r²SCAN gives La2YRh4Sb3 (#115) an average DOS within approximately ±0.4 eV of the Fermi level of 0.689 states/eV per atom.
rev-vdW-DF2 gives HfTiGa4Al6 (#121) an average DOS within approximately ±0.4 eV of the Fermi level of 0.415 states/eV per atom.
HSE06 gives hexagonal Pd2Ge (#189) an average DOS within approximately ±0.4 eV of the Fermi level of 0.182 states/eV per atom.
MVS predicts that ordered Hf0.875Ti0.125C (#123) has an average DOS within approximately ±0.4 eV of the Fermi level of 0.114 states/eV per atom.
r2SCAN+SOC predicts that neutral V_N (next to 1 Mo and 3 W) in WMo2AlN4 (#156) (supercell of 32 atoms) has an average DOS within approximately ±0.4 eV of the Fermi level of 0.452 states/eV per atom.
GGA-PBEsol predicts that Y_Rh in A15 Cr3Rh (Y doping level: 25%) has an average DOS within approximately ±0.4 eV of the Fermi level of 1.202 states/eV per atom.
GGA-PBEsol predicts that Ca3Ag2Al9 (#12) has an average DOS within approximately ±0.4 eV of the Fermi level of 0.272 states/eV per atom.
rVV10 gives TaW2MoSe8 (#187) an average DOS within approximately ±0.4 eV of the Fermi level of 0.236 states/eV per atom.
r²SCAN gives neutral Sc_Ni in Sc2NiZn3 (#166) (supercell of 24 atoms) an average DOS within approximately ±0.4 eV of the Fermi level of 0.705 states/eV per atom.
HSE06 gives a neutral Cu interstitial in CuAsSe (Pnma) (24-atom cell) an average DOS within approximately ±0.4 eV of the Fermi level of 0.096 states/eV per atom.
r²SCAN predicts that TiTaNb (P3m1) has an average DOS within approximately ±0.4 eV of the Fermi level of 1.355 states/eV per atom.
HSE06 gives As_Co in Co2B (#140) (1/16 substitution) an average DOS within approximately ±0.4 eV of the Fermi level of 0.181 states/eV per atom, a spin polarization around the Fermi energy of 33.31 %, a total spin magnetic moment of the cell of 22 μ_B and a maximum atom-resolved spin moment of 1.942 μ_B.